Computed values

GaInTeO6 (space group P312) was studied in BEEF-vdW, where its mass per unit volume equals 6.28 g/cm^3.
Ba2H2ICl (space group P4mm) was studied in r²SCAN+rVV10, where its mass per unit volume equals 4.58 g/cm^3, its energy above the convex hull of competing phases equals 29 meV/atom and its atomization energy per atom equals 3.64 eV/atom.
Ru3NiLi2Si2 (space group R-3m) was studied in r2SCAN meta-GGA, where its mass per unit volume equals 7.56 g/cm^3, its atomization energy per atom equals 4.81 eV/atom and its total DOS at the Fermi energy equals 0.637 per eV per atom.
KYGeS4 (space group P21) was studied in r2SCAN meta-GGA, where its mass per unit volume equals 3.05 g/cm^3, its energy above the convex hull of competing phases equals -19 meV/atom and its atomization energy per atom equals 4.40 eV/atom.
Li7F (space group P4/nmm) was studied in r²SCAN+rVV10, where its mass per unit volume equals 0.82 g/cm^3, its atomization energy per atom equals 2.28 eV/atom and its total DOS at the Fermi energy equals 0.348 per eV per atom.
Cs3PO4 (space group Pnma) (nonmagnetic calculation) was studied in r2SCAN meta-GGA, where its mass per unit volume equals 4.63 g/cm^3 and its atomization energy per atom equals 4.45 eV/atom.
CuBa2P2 (space group C2/m) was studied in r²SCAN+rVV10, where its mass per unit volume equals 4.50 g/cm^3, its energy above the convex hull of competing phases equals 225 meV/atom, its atomization energy per atom equals 3.95 eV/atom and its total DOS at the Fermi energy equals 0.51 per eV per atom.
In the lab, BN (P63/mmc) shows a density of 2.255 g/cm³ (hexagonal, specific gravity). h-BN was studied in optB86b-vdW, where its mass per unit volume equals 2.31 g/cm^3.